Simulation summary

WC predicts that HgZn2CdTe4 [Pm] (remark: doubtful: it includes the strain energy of another functional's geometry) has a HgZn3Te4–HgCd3Te4 mixing energy (Pmm2 endmembers as reference) of 3.406 meV/atom.